Within DFT (r2SCAN), Ca2CuP (Amm2) is found to have a shear modulus of 35.0 GPa, a tensile modulus of 86.1 GPa, a Poisson's ratio σ of 0.23, a mass per unit volume of 3.25 g/cm^3, a bulk modulus of elasticity of 52.5 GPa and an elastic anisotropy (universal index) of 0.30.

monoclinic Na2RuCl6 (P2_1/c) was studied in DFT (r2SCAN), where its energy above the convex hull equals 0.0 meV per atom, its cohesive energy per atom equals 3.16 eV/atom and its mass per unit volume equals 2.82 g/cm^3.

Within r²SCAN+rVV10, triclinic C19H16N2O2 (P-1) is found to have an effective mass of holes in a direction inclined at 11° to [011] of 17 m₀ and an effective mass of holes in a direction inclined at 12° to [01−1] of 26 m₀.

Within DFT (r2SCAN), orthorhombic Ta2Co3Ru3 (Pmmm) is found to have a formation energy of -0.15 eV/atom.